DFT results

According to r2SCAN + T-matrix and Boltzmann transport, the point defect Zr_{Si} in 3C-SiC (space group F-43m, no. 216) (charge-neutral) (remark: this method missed its lab check; may not be converged in the phonon mesh) has a lattice heat conductivity for 1 × 10¹⁷ defects per cubic centimetre at 300 K of 501 W m-1 K-1, a κ_lat(300 K) at a defect concentration of 1×10¹⁸ cm⁻³ of 473 W m-1 K-1, a κ_L at 300 K with 1 × 10¹⁹ defects/cm³ of 376 W m-1 K-1 and a κ_L at 300 K with 1 × 10²⁰ defects/cm³ of 210 W m-1 K-1.
At the PBEsol (partly with r2SCAN force constants) + T-matrix and Boltzmann transport level, Co on C's site in C (space group Fd-3m) (charge +1, no free-carrier scattering, 1e20 defects/cm³) (remark: the same calculation in r2SCAN missed its lab check on dopants that give free carriers; from a small supercell, whose images affect the defect strongly) shows a LTC at 300 K with the defect modelled solely by its mass difference ΔM of 665 W m-1 K-1 and a LTC at 300 K with the defect modelled solely by changes in interatomic force constants of 987 W m-1 K-1.
At the r2SCAN + T-matrix and Boltzmann transport level, the point defect As_{Zn} in zinc indium gallium oxide ZnInGaO4 (space group R3m, no. 160) (orientationally averaged, ordered configuration, 1×10²⁰ cm⁻³ defects in the +3 charge state, without scattering by free carriers) (remark: this method missed its lab check on dopants that give free carriers; the defect's scattering is probably a little low; the real, disordered material conducts heat much less well) shows a lattice thermal conductivity κ_L at 300 K for a boundary mean free path of 20 nm of 4.37 W m-1 K-1, a lattice thermal conductivity κ_L at 300 K for a boundary mean free path of 100 nm of 6.83 W m-1 K-1 and a lattice thermal conductivity κ_L at 300 K for a boundary mean free path of 1000 nm of 11.1 W m-1 K-1.
According to r2SCAN + T-matrix and Boltzmann transport, the point defect Sb_{Sn} in rutile SnO2 (charge state +1, free-carrier scattering neglected, directionally averaged) (remark: this method missed its lab check on dopants that give free carriers; the defect's scattering is probably a little low) has a lattice heat conductivity for 1 × 10¹⁷ defects per cubic centimetre at 300 K of 47.1 W m-1 K-1, a κ_lat(300 K) at a defect concentration of 1×10¹⁸ cm⁻³ of 47.1 W m-1 K-1, a κ_L at 300 K with 1 × 10¹⁹ defects/cm³ of 46.9 W m-1 K-1, a κ_L at 300 K with 1 × 10²⁰ defects/cm³ of 45.3 W m-1 K-1 and a k_L (300 K, defect conc. 1e21 cm⁻³) of 35.8 W m-1 K-1.